First-principles data

We ran PBE on Sc4In3N7 (space group R-3m) (R-3m order with 43% unlike pairs) and found that its total energy with respect to the R$\bar{3}$m configuration with 29% unlike-atom pairs is 10.08 meV per atom.